low-density amorphous InGaZnO4 (4.75 g/cm³), Ga atom (bonded to 4 O at 1.83 to 1.93 Å), quenched, defect-free, sample ID 2; r2SCAN with semicore states (remark: such values missed their lab check; a learned potential made the glass); quadrupole coupling C_Q of ⁷¹Ga 26.1 MHz
amorphous Ga-Zn oxide (Ga:Zn = 5:1), Ga atom (with a share of the trapped electrons; neighbours O at 1.88, 1.90 and 1.91 Å; nearest metal Ga at 2.44 Å; 1.65 Å from the defect) at an O vacancy (charge 0; the missing O was bonded to 3 Ga; nearest metals Ga at 1.5 Å, Ga at 1.6 Å, Ga at 2.2 Å, Ga at 3.4 Å and Ga at 3.7 Å); HSE06 on r2SCAN geometries (remark: such values missed their lab check; a learned potential made the glass); quadrupole coupling C_Q of ⁷¹Ga -33.9 MHz; field-gradient asymmetry η 0.25
amorphous In-Ga-Zn oxide (In:Ga:Zn = 2:1:1), Ga atom (bonded to 5 O; 3.89 Å from the defect) at an O vacancy holding two H (charge 0; as two H on metals; the missing O was bonded to 3 In and 1 Zn; nearest metals In at 2.0 Å, In at 2.2 Å, In at 2.3 Å, Zn at 3.1 Å and Ga at 3.6 Å); r2SCAN (remark: such values missed their lab check; a learned potential made the glass); quadrupole coupling C_Q of ⁷¹Ga 18.4 MHz; field-gradient asymmetry η 0.16
amorphous In-Ga-Zn oxide (In:Ga:Zn = 1:2:1), Ga atom (bonded to 5 O; 3.43 Å from the defect) at interstitial H (charge -1; as H on metal; nearest metals Ga at 1.6 Å, Zn at 2.1 Å, Ga at 2.7 Å, Ga at 3.1 Å and Ga at 3.2 Å); LAK on r2SCAN geometries (remark: such values missed their lab check; a learned potential made the glass; usually not the lowest form at this charge; includes a lasting rearrangement of the glass); quadrupole coupling C_Q of ⁷¹Ga -20.2 MHz